Simulation summary

r²SCAN predicts that an extra Br atom in amorphous Ti42Si8N50 (in one cell, at the highest saddle of the easiest endless path, with nearby atoms Ti 2.33, Si 2.39, Ti 2.49, Ti 2.55, N 2.60, N 2.65, N 2.66 Å away, without zero-point energy) (remark: not checked against measurements; the glass itself settled at a site, which makes this unsure; a most stable site has a host atom moved to another place, and a lower one may have been missed; an unconverged hop may be higher; for H in metallic glasses such barriers are mostly above the measured ones; a learned potential made the glass) has an activation barrier for diffusion of 4.88 eV.
PBEsol predicts that Mn migration along the fcc Ir Σ11 (113)[1-10] symmetric tilt GB (remark: the same calculation in r2SCAN missed its lab check) has a ΔE for moving the solute from its most stable bulk Ir site to the segregation site (negative = downhill) of -0.05 eV.
r2SCAN+rVV10 on rev-vdW-DF2 geometries gives an ordered monolayer of the phosphonic acid C2H7O3P (R-PO(OH)2 → RPO3H* + H*, R = ethyl, H* on a surface anion) on bare (10-10) surface of AlN (remark: not checked against measurements; a small difference, which magnifies errors; at one density or more, protons moved, so the layer isn't quite the equation's product) a grafting energy per additional molecule between grafting densities of 2.59 and 3.24 nm⁻² (negative = favourable) of -7.7 eV.
r2SCAN molecular dynamics gives the recoil ejection of Cl from the surface of initially clean Ge(100)-p(2×2) (asymmetric dimers) with 3.1 HCl/nm² added (single trajectory, topmost Cl bonded to 1 surface Ge atom and given 4.051 eV of kinetic energy along the outward normal, 1.28 nm² supercell, T = 0 K) an elevation of Cl relative to its starting height at an elapsed time of 13.11 fs of 0.58 Å, an elevation of Cl relative to its starting height at an elapsed time of 26.3 fs of 1.07 Å, an elevation of Cl relative to its starting height at an elapsed time of 41.7 fs of 1.54 Å, an elevation of Cl relative to its starting height at an elapsed time of 61.5 fs of 2.00 Å and an elevation of Cl relative to its starting height at an elapsed time of 87.9 fs of 2.50 Å.
r²SCAN gives an In atom (bonded to 7 O; 3.25 Å from the defect) at interstitial H (charge +1; as a hydroxyl; nearest metals In at 2.6 Å, Ga at 2.6 Å, Ga at 2.7 Å, In at 2.9 Å and In at 2.9 Å) in amorphous ternary oxide containing indium and gallium in a mole ratio of 3 to 1 (remark: not checked against measurements; a learned potential made the glass; without the cell's charged background, about 0.2 eV higher per unit of positive charge; with the core hole its sign may differ) a ΔE<sub>B</sub>(In 1s, initial state) with respect to the pristine-film In average of -0.07 eV and a defect-induced initial-state shift in the In 1s binding energy of the same atom of 0.05 eV.
r2SCAN on HSE06 geometries gives B on C's site next to Mg on Si's site in 4H-SiC (space group P63mc) (4H polytype, charge -2, spin 1/2, on the quasi-cubic site of C and the quasi-cubic site of Si, about C3v symmetry, nucleus: Si with 4 C at 1.82 to 1.91 Å, 4.95 Å from the atom with the most spin, mean of 3 alike) a spin-up minus spin-down electron count in the atom's Voronoi cell of 0.005 electrons.
G0W0@ωB97X-D3(BJ)//ωB97X-D3(BJ) predicts that gaseous SiCl(OMe)2 (name: chlorodimethoxosilicon) (remark: not checked against measurements) has a binding energy of occupied level 7, counted from the highest, with levels of like energy grouped of 12.5 eV, a binding energy of occupied level 8, counted from the highest, with levels of like energy grouped of 13.0 eV, a binding energy of occupied level 9, counted from the highest, with levels of like energy grouped of 14.6 eV, a binding energy of occupied level 10, counted from the highest, with levels of like energy grouped of 14.9 eV, a binding energy of occupied level 11, counted from the highest, with levels of like energy grouped of 15.4 eV and a binding energy of occupied level 12, counted from the highest, with levels of like energy grouped of 16.1 eV.
HSE06 on r2SCAN geometries predicts that a Ga atom (bonded to 4 O; 3.44 Å from the defect) at an O vacancy holding one H (charge +1; as H on metal; the missing O was bonded to 3 Ga; nearest metals Ga at 1.7 Å, Ga at 2.1 Å, Ga at 2.2 Å, Ga at 3.4 Å and Ga at 3.6 Å) in amorphous ternary oxide containing indium and gallium in a mole ratio of 1 to 5 (remark: such values missed their lab check; a learned potential made the glass; the structure isn't a minimum in HSE06) has a NQCC C_Q for Ga-71 of 19.2 MHz.